Simulation summary

Calculations on AsGa4P2Sb [No. 6] with DFT (PBE) yield a lowest optical phonon at the zone centre (negative if imaginary) of 47.35 cm⁻¹. Calculations on CeRu2Si2 [No. 139] with SevenNet-0 (machine-learned potential) yield a lowest optical phonon at the zone centre (negative if imaginary) of 78.87 cm⁻¹. With SCAN, we obtain for a two-dimensional structure of carbon (under an in-plane biaxial strain of +0.8%) a lowest optical phonon at the zone centre (negative if imaginary) of 856.9 cm⁻¹. With SevenNet-0 (machine-learned potential), we obtain for MoN4W2Zr [No. 10] a lowest optical phonon at the zone centre (negative if imaginary) of -103.2 cm⁻¹. Calculations on TaNbN2 [P-6m2] with PET-OMAD-S (machine-learned potential) yield a lowest optical phonon at the zone centre (negative if imaginary) of 162.4 cm⁻¹. Calculations on CdPtSi [No. 216] with DFT (PBEsol) yield a lowest optical phonon at the zone centre (negative if imaginary) of 175.6 cm⁻¹. With DFT-LDA, we obtain for ZrGe3O8 [P2/m] a lowest optical phonon at the zone centre (negative if imaginary) of 132.1 cm⁻¹, a mean electronic relative permittivity of 4.666 and a long-wavelength refractive index (mean over directions) of 2.160. Calculations on TaCo3 [Pm-3m] (on the lattice of TaRu3) with MACE-MPA-0 (machine-learned potential) yield a lowest optical phonon at the zone centre (negative if imaginary) of 96.23 cm⁻¹. Calculations on LuF3 [P-3m1] (-3.6% uniaxial strain along [0001], other dimensions held) with DFT (PBE) (remark: doubtful) yield a lowest optical phonon at the zone centre (negative if imaginary) of 76.86 cm⁻¹. With DFT (PBEsol), we obtain for CdMg2O4Zn [No. 6] (ε_biax = +1.6% in the (001) plane, all other strains zero) a lowest optical phonon at the zone centre (negative if imaginary) of 81.80 cm⁻¹. With PET-MAD-S 1.6 (machine-learned potential), we obtain for a sheet of TaS2 (-1.5% biaxial strain in its plane) a lowest optical phonon at the zone centre (negative if imaginary) of 202.6 cm⁻¹. Calculations on Al2Cu2Ti3 [No. 107] with EAM (force field) yield a lowest optical phonon at the zone centre (negative if imaginary) of 65.82 cm⁻¹. With DFT (PBE), we obtain for alpha-copper indium diselenide (under 2 GPa) a lowest optical phonon at the zone centre (negative if imaginary) of 53.24 cm⁻¹. With PET-OMat-S (machine-learned potential), we obtain for CoPd2Si6 [P-3m1] a lowest optical phonon at the zone centre (negative if imaginary) of 51.93 cm⁻¹. Calculations on magnesium germanium nitride [No. 156] (biaxial ε_∥ = -0.5%, (0001) plane) with DFT (PBEsol) yield a lowest optical phonon at the zone centre (negative if imaginary) of 152.7 cm⁻¹. Calculations on Ag2KPS4 [No. 121] (under 2 GPa) with DFT (PBEsol) yield a lowest optical phonon at the zone centre (negative if imaginary) of 21.74 cm⁻¹, a mean electronic relative permittivity of 6.499 and a long-wavelength refractive index (mean over directions) of 2.549.